First-principles data

AlGaB₂As₄ (Pmm2) by PBEsol → formation energy from the elements 0.45 eV atom⁻¹
InAlLuScO₆ (R3) by PBE → formation energy from the elements -2.84 eV atom⁻¹